Sn2OF2 in No. 11 by r2SCAN+rVV10 shifted to the HSE06 gap => calculated E_onset − Eg 1.41 eV, threshold energy for direct absorption of 10 per micrometer 3.64 eV, direct optical absorption coefficient α at λ = 589 nm 0.00 per μm, limiting efficiency of a 0.5-micrometre-thick solar cell based on the direct absorption spectrum 0.6 %
Ag2SeO4 in Fddd by r2SCAN shifted to the HSE06 gap => calculated E_onset − Eg 0.59 eV, threshold energy for direct absorption of 10 per micrometer 4.41 eV, direct optical absorption coefficient α at λ = 589 nm 0.00 per μm, limiting efficiency of a 0.5-micrometre-thick solar cell based on the direct absorption spectrum 6.8 %
Cs4RuO5 (cesium ruthenium oxide) in No. 5 by r2SCAN shifted to the HSE06 gap => calculated E_onset − Eg 0.08 eV, threshold energy for direct absorption of 10 per micrometer 3.45 eV, direct optical absorption coefficient α at λ = 589 nm 0.00 per μm, limiting efficiency of a 0.5-micrometre-thick solar cell based on the direct absorption spectrum 6.3 %
Ca2CrRuO6 (calcium chromium ruthenium oxide) in No. 14 by r2SCAN+U shifted to the HSE06 gap => calculated E_onset − Eg 0.15 eV, threshold energy for direct absorption of 10 per micrometer 2.26 eV, direct optical absorption coefficient α at λ = 589 nm 2.0 per μm, limiting efficiency of a 0.5-micrometre-thick solar cell based on the direct absorption spectrum 19.8 %